Calculated properties

Compound, Symmetry, Case, Theory, Remark, Result
Na6MnCl8, #225, -, r²SCAN+SOC, -, Mn orbital magnetic moment (spin quantization axis along c) 0.005 μ_B; orbital contribution to the Mn magnetic moment with spins oriented along the a axis 0.005 μ_B
vacancy-ordered double perovskite rubidium hexaiodoplatinate(IV), -, mobile holes (h⁺), HSE06+SOC, -, thermopower S with 1e+18 carriers/cm³ at 900 K 95 uV/K; thermopower S with 1e+19 carriers/cm³ at 900 K 546 uV/K; thermopower S with 1e+20 carriers/cm³ at 900 K 368 uV/K; thermopower S with 1e+21 carriers/cm³ at 900 K 185 uV/K
spinel LiFeCr4O8, -, -, r²SCAN+SOC, -, magneto-crystalline anisotropy energy density K_MCA -0.40 MJ/m³
Hf2CrB2, #127, -, r²SCAN+SOC, -, magneto-crystalline anisotropy energy density K_MCA 0.11 MJ/m³; MAE 0.045 meV per magnetic atom
Ca3F7, #12, -, r²SCAN shifted to the HSE06 gap, -, Vd 8.1
V2NiPt8, #71, -, r²SCAN+SOC, -, V orbital magnetic moment (spin quantization axis along c) 0.013 μ_B; Ni orbital magnetic moment (spin quantization axis along c) 0.042 μ_B; μ_orb of Ni (spins ∥ b) 0.033 μ_B
YPd3 on top of In2AsP(001), -, -, r²SCAN with HSE06 band edges, this method failed its lab check, n-type Schottky barrier -0.20 eV; p-type Schottky barrier 0.96 eV
Y2Ru3Al, #166, -, r²SCAN+SOC, -, magneto-crystalline anisotropy energy density K_MCA 0.97 MJ/m³; MAE 0.22 meV per magnetic atom; μ₀H_a 11 T; hardness parameter κ 5.02; theoretical maximum energy product 10 kJ/m³
Zr4Fe5Al, #123, -, r²SCAN+SOC, -, Al orbital magnetic moment (spin quantization axis along c) -0.002 μ_B; orbital contribution to the Al magnetic moment with spins oriented along the a axis -0.002 μ_B
Rb2KIrF6, #12, 193Ir Mössbauer spectrum, r²SCAN, -, QS(Ir) 0.10 mm/s; EFG tensor eigenvalue Vzz for Ir 0.64 ×10²¹ V/m²; Ir-site field-gradient asymmetry parameter 0.38
Y7Ir2Se2, #44, -, r²SCAN, -, EFG tensor eigenvalue Vzz for Ir 27.2 ×10²¹ V/m²; Ir-site field-gradient asymmetry parameter 0.95; abs(CQ) for Ir 536 MHz; max. NQR freq. (Ir) 306 MHz
Ti2Fe3Si4, Cmce, -, r²SCAN+SOC, -, Ti orbital magnetic moment (spin quantization axis along c) 0.009 μ_B
Cd5OS4, #119, "sulfur antisite on the oxygen site, in the growth that favours it most", r²SCAN with HSE06 band edges, "Its formation energy is below zero at every Fermi level, so either the crystal takes up this defect in bulk, or a competing phase that would limit it isn't listed", E_form at the VBM (q = +1) -0.42 eV; E_form at the VBM (q = 0) -0.25 eV
Y2PdAu, P4/mmm, 197Au Mössbauer spectrum, r²SCAN, -, QS(Au) -0.11 mm/s
MoAuAl2, #123, -, r²SCAN, -, abs(CQ) for Au 494 MHz; max. NQR freq. (Au) 247 MHz
BaPdAuBi2, P21/m, -, r²SCAN+rVV10, -, EFG tensor eigenvalue Vzz for Au 2.42 ×10²¹ V/m²; Au-site field-gradient asymmetry parameter 0.81; abs(CQ) for Au 32.0 MHz; max. NQR freq. (Au) 17.7 MHz